DFT results

DFT (r2SCAN) predicts that trigonal Ta₆V₁₃WS₃₈ (0001) (space group P-3, trigonal) has a r2SCAN molecular adsorption energy of CH₄ of -0.12 eV.
DFT (r2SCAN) predicts that the (112) surface of LaIr2Ga2 (space group P4/nmm) has a r2SCAN molecular adsorption energy of CH₄ of -0.24 eV.
DFT (r2SCAN) gives trigonal Co₁₂Ni₁₂IrAu₈ (0001) (space group P-3, trigonal) a r2SCAN molecular adsorption energy of CH₄ of -0.16 eV.
DFT (r2SCAN) gives the (011) surface of RbNa2As (space group Pmmn) a r2SCAN molecular adsorption energy of CH₄ of -0.09 eV.
DFT (r2SCAN) gives monoclinic Co₂GaSb (100) (space group C2/m, monoclinic) a r2SCAN molecular adsorption energy of CH₄ of -0.29 eV.
DFT (r2SCAN) predicts that tetragonal Sr₃SiO₅ (101) (space group P4/ncc, tetragonal) has a r2SCAN molecular adsorption energy of CH₄ of -0.25 eV.
DFT (r2SCAN) predicts that orthorhombic MgB₂C₂ (001) (space group Cmce, orthorhombic) has a r2SCAN molecular adsorption energy of CH₄ of -0.20 eV.
DFT (r2SCAN) gives the (010) surface of Sc5Si6 (space group Cmmm) a r2SCAN molecular adsorption energy of CH₄ of -0.17 eV.
DFT (r2SCAN) gives orthorhombic Sm₂Ni₂In (010) (space group Cmmm, orthorhombic) a r2SCAN molecular adsorption energy of CH₄ of -0.11 eV.
DFT (r2SCAN) predicts that orthorhombic Sr₂Ga₃Ge (111) (space group Fmmm, orthorhombic) has a r2SCAN molecular adsorption energy of CH₄ of -0.16 eV.
DFT (r2SCAN) gives C-type Nd₂O₃ (110) a r2SCAN molecular adsorption energy of CH₄ of -0.35 eV.